Calculated properties

Task: estimate the WC result for CoY₇I₁₂ (space group R-3) (remark: doubtful: it includes the strain energy of another functional's geometry).
Answer: E_form -1.43 eV/atom

Q: What does SevenNet-0 (machine-learned potential) give for Y₂SiS (space group I4₁/amd)?
A: The E_form is -1.43 eV/atom.

Task: estimate the PBEsol result for the Fe(Si) defect (site 4 of 4) in SiO₂ (space group P1) (1/8 substitution).
Answer: M_tot per cell 4 Bohr magnetons and max. atomic spin moment ms 2.860 Bohr magnetons

Q: What does r2SCAN+rVV10 give for the Ti(Zr)[0] defect (site 2 of 2) in NbTi₃Zr₂N₆ (space group Pmm2) (calculated in a cell of 48 atoms)?
A: The density of states within about 0.4 eV of the Fermi energy is 0.404 states/eV per atom.

Q: What does HSE06 give for the (110) surface plane of ZnPo (space group F-43m) (11.1 Å slab)?
A: The computed energy band gap is 1.35 eV.

Task: estimate the MACE-MPA-0 (machine-learned potential) result for VPd2Au (space group R3m).
Answer: E_form -0.14 eV/atom

Task: estimate the r2SCAN+SOC result for ordered Ta₀.₅Nb₀.₅ (space group R-3m).
Answer: volume 18.5 Å3/atom

Task: estimate the MACE-MPA-0 (machine-learned potential) result for ordered In₀.₅Al₁.₅O₃ (space group Cm).
Answer: highest Γ-point phonon frequency of the simulation cell 826.0 cm^-1

Task: estimate the PET-OMat-S (machine-learned potential) result for PtFeHf₂Sb₂ (space group I-42d).
Answer: wavenumber of the lowest-lying optical phonon at the Brillouin zone centre (negative if imaginary) 95.89 cm^-1

Task: estimate the BEEF-vdW result for the (110) surface plane of Sn₄Au₂Pd (space group C2/m) (11.7 Å slab) (remark: doubtful: it includes the strain energy of another functional's geometry).
Answer: γ_surf 0.69 J/m²

Task: estimate the r2SCAN+rVV10 result for NiPt₃Ca₂Ge₄ (space group P-4m2).
Answer: density of states within about 0.4 eV of the Fermi energy 0.460 states/eV per atom

Q: What does vdW-DF-C09 give for the (010) surface plane of Ga₄Ca (space group C2/m) (12.1 Å slab)?
A: The computed energy band gap is 0.00 eV.